First-principles data

| Compound | Space group | Theory | Remark | Result |
|---|---|---|---|---|
| Sc2Co2Pd2CdIn | No. 99 | r²SCAN | - | maximum local magnetic moment 1.48 μB; magnetic polarization J 0.00 T; magnitude of the spin polarization at the Fermi level 0.00 %; lowest energy among non-FM spin configurations, referenced to FM -26 meV per magnetic atom |
| NbMo2N3 | No. 31 | r²SCAN | - | net magnetization 0.00 μB/atom |
| Cu4ZrO4 | No. 2 | r²SCAN | - | maximum local magnetic moment 0.60 μB; magnetic polarization J 0.00 T; magnitude of the spin polarization at the Fermi level 0.00 %; lowest energy among non-FM spin configurations, referenced to FM -15.5 meV per magnetic atom |
| MnFeHfN3 | No. 44 | r²SCAN | the magnetic order is undecided | net magnetization 1.19 μB/atom |
| MgNiAs | No. 62 | r²SCAN | - | negative of the reaction energy for N2 uptake 2.46 eV per molecule; N2 mass uptake (step 1) 1.3 % |
| Ti4RuGe | No. 12 | r²SCAN | - | average volume per atom 15.8 Å^3/atom |
| Zr2SnO6 | No. 7 | r2SCAN+rVV10 | - | average volume per atom 11.7 Å^3/atom |
| InTaO2 | P63/mmc | r²SCAN | - | average volume per atom 14.1 Å^3/atom |
| Nb4C3N | No. 166 | r²SCAN | - | shear modulus 190 GPa; Young's modulus 472 GPa |
| Bi3NiO6 | No. 1 | r2SCAN+U+rVV10 | - | average volume per atom 15.1 Å^3/atom |
| InMo3N5 | No. 63 | r²SCAN | - | average volume per atom 11.2 Å^3/atom |
| Ba2MoSnAs4 | P1 | r²SCAN | - | average volume per atom 28.1 Å^3/atom |